{"compound": "Cd2ZnS2Se", "space_group": "I-4m2", "system": "(100) surface, 6.1 Å film", "method": "DFT-PBEsol", "computed minimum vertical band gap [eV]": 1.543}
{"compound": "ScNi₆C₂S₂", "space_group": "Pm", "method": "DFT-PBEsol", "formation enthalpy [eV/atom]": -0.25}